First-principles data

When AgFeAsO4 in I-4 is calculated with DFT-r2SCAN, the total magnetic moment per atom is 0.57 μB/atom.